compound, symmetry, method, average spin moment ms per Mn site including the moments it induces [μB]
MnWSc, "Imma, orthorhombic", DFT-r2SCAN, 1.49
MnLaGe₃, "I4mm, tetragonal", DFT-r2SCAN, 2.44